Computed values

* NbIr3 on AlN(0001): r²SCAN with HSE06 band edges (remark: this method failed its lab check) n-type Schottky barrier height 3.40 eV, p-type Schottky barrier height 2.21 eV
* Au(111)–1L WS2 interface: r²SCAN+rVV10 with HSE06 band edges (remark: this method failed a lab check: a barrier's change between two contacts, against spectra) n-type Schottky barrier height 0.798 eV, p-type Schottky barrier height 1.268 eV
* PdCu deposited on GaN(000-1): r²SCAN with HSE06 band edges (remark: this method failed its lab check) n-type Schottky barrier height 1.92 eV, p-type Schottky barrier height 1.24 eV
* TiSi2(010) [Cmcm]/CaS(100) stack: r²SCAN+rVV10 with HSE06 band edges (remark: this method failed a lab check: a barrier's change between two metals on one substrate) n-type Schottky barrier height 0.85 eV, p-type Schottky barrier height 2.54 eV
* orthorhombic perovskite-structured CaTiO3(001) covered by Os(0001): r²SCAN+rVV10 with HSE06 band edges n-type Schottky barrier height 0.34 eV
* Ru(0001)/Sr3GeO(100) stack: r²SCAN+rVV10 with HSE06 band edges (remark: this method failed a lab check: a barrier's change between two metals on one substrate) n-type Schottky barrier height 0.72 eV, p-type Schottky barrier height -0.06 eV
* Fm-3m Ni(100) on Fm-3m CsH(100): r²SCAN+rVV10 with HSE06 band edges (remark: this method failed a lab check: a barrier's change between two metals on one substrate) n-type Schottky barrier height 0.11 eV, p-type Schottky barrier height 3.11 eV
* Y2Au deposited on Si(111): r²SCAN with HSE06 band edges (remark: this method failed its lab check) n-type Schottky barrier height 0.33 eV, p-type Schottky barrier height 0.79 eV
* ZrTe(10-11)/TiO2(101) [I41/amd] stack: r²SCAN+rVV10 with HSE06 band edges (remark: this method failed a lab check: a barrier's change between two metals on one substrate) n-type Schottky barrier height 0.02 eV, p-type Schottky barrier height 3.57 eV
* LaC2 deposited on AlGaN2(0001): r²SCAN with HSE06 band edges (remark: this method failed its lab check) n-type Schottky barrier height 0.93 eV, p-type Schottky barrier height 3.25 eV
* rhombohedral trifluoride-structured AlF3(01−12) covered by NiAl(110): r²SCAN+rVV10 with HSE06 band edges n-type Schottky barrier height 2.06 eV
* MoN(11-20)/MnF2(101) stack: r²SCAN+rVV10 with HSE06 band edges (remark: this method failed a lab check: a barrier's change between two metals on one substrate) n-type Schottky barrier height 2.09 eV, p-type Schottky barrier height 2.73 eV
* Bi deposited on H-terminated diamond(111): r²SCAN with HSE06 band edges (remark: this method failed its lab check) n-type Schottky barrier height 4.79 eV, p-type Schottky barrier height 0.51 eV
* LaTe deposited on Si(111): r²SCAN with HSE06 band edges (remark: this method failed its lab check) n-type Schottky barrier height 0.70 eV, p-type Schottky barrier height 0.41 eV
* TaRh3 deposited on AlGaAs2(001): r²SCAN with HSE06 band edges (remark: this method failed its lab check) n-type Schottky barrier height 0.90 eV, p-type Schottky barrier height 0.84 eV
* orthorhombic perovskite-structured CaSnO3(001) covered by Zn(0001): r²SCAN+rVV10 with HSE06 band edges n-type Schottky barrier height 0.71 eV
* ScCo deposited on InGaP2(001): r²SCAN with HSE06 band edges (remark: this method failed its lab check) n-type Schottky barrier height 0.54 eV, p-type Schottky barrier height 1.20 eV
* rhombohedral trifluoride-structured AlF3(10−10) covered by Ag(111): r²SCAN+rVV10 with HSE06 band edges n-type Schottky barrier height 2.30 eV
* Cr2AlC(0001)/ZnTe(110) stack: r²SCAN+rVV10 with HSE06 band edges (remark: this method failed a lab check: a barrier's change between two metals on one substrate) n-type Schottky barrier height 0.84 eV, p-type Schottky barrier height 1.19 eV
* N_Si at the NiSi2(110)/Si(110) interface, at a coverage of 1.59 × 10¹⁴ atoms cm⁻²: HSE (remark: another sort of site lies lower; a lone dopant may differ; an idealized interface; the same calculation in r2SCAN failed its lab check) electron Schottky barrier height 0.65 eV, Schottky barrier height for holes 0.50 eV
* P4/mmm BaNb7O9(001) on F-43m ScPdSb(100): r²SCAN+rVV10 with HSE06 band edges (remark: this method failed a lab check: a barrier's change between two metals on one substrate) n-type Schottky barrier height 0.36 eV, p-type Schottky barrier height 0.04 eV
* PdIn on Si(110): r²SCAN with HSE06 band edges (remark: this method failed its lab check) n-type Schottky barrier height 0.60 eV, p-type Schottky barrier height 0.51 eV
* ZrZn deposited on AlN(000-1): r²SCAN with HSE06 band edges (remark: this method failed its lab check) n-type Schottky barrier height 1.73 eV, p-type Schottky barrier height 3.88 eV
* rhombohedral trifluoride-structured AlF3(01−12) covered by Ni(001): r²SCAN+rVV10 with HSE06 band edges n-type Schottky barrier height 2.42 eV